Calculated properties

crystal & case & method & remark & C_Q (e²qQ/h) of ⁷¹Ga [MHz] \\
\hline
amorphous Ga-Zn-O with Ga:Zn = 5:1 & Ga atom (bonded to 4 O at 1.79 to 1.89 Å) (the higher in coupling of 2 such), defect-free, melt-quenched sample 6 & LAK on r²SCAN geometries & such values missed their lab check; a learned potential made the glass & -10.0 \\